First-principles data

rev-vdW-DF2 predicts that the band of the antisymmetric C-H stretch of CH3 bonded to Si (2 modes per cell) at the reacting site after the step SiH3CH3(g) → SiH2CH3* + H* (at the two atoms of one dimer (bare Si and bare Si)) on bare silicon (001) surface with a 2×1 reconstruction (2.4 nm² cell) (remark: not checked against measurements; the product may have lower forms) has an IR intensity per cell with the field normal to the surface of 2.8 km/mol.